[AM05] ordered MgMnSe0.5Te1.5 (space group P-4m2) (remark: not the ground state): net spin moment = 1.2 μB/atom
[HSE06+D3(BJ)] V2TiS5Te (space group P3m1): net spin moment = 0.2 μB/atom
[DFT-PBEsol] VPt5 (space group Cmmm): net spin moment = 0.1 μB/atom
[DFT (LDA)] ScCo4Zn (space group F-43m): net spin moment = 0.7 μB/atom
[PBEsol+SOC] BaSrCrTaO6 (space group F-43m), at 8 GPa (remark: not the ground state): net spin moment = 0.3 μB/atom
[DFT-PBEsol] D019 Ni3In: net spin moment = 0.1 μB/atom
[DFT-PBEsol] Fe3Si4 (space group I4/mmm): net spin moment = 0.3 μB/atom
[hybrid DFT (HSE06)] Au8MnCu3 (space group C2/m): net spin moment = 0.4 μB/atom
[HISS] NiAuCu2 (space group R3m): net spin moment = 0.3 μB/atom
[vdW-DF-C09] Mg6NbV2Pb3 (space group C2/m), on the lattice of Mg6Ti2NbPb3: net spin moment = 0.4 μB/atom
[HSE06+D3(BJ)] Hf4VS6Se4 (space group P3m1): net spin moment = 0.1 μB/atom
[r2SCAN+D3(BJ)-ATM] La6IrO12 (space group R-3), uniaxial strain ∥ [0001]: +1.6%: net spin moment = 0.2 μB/atom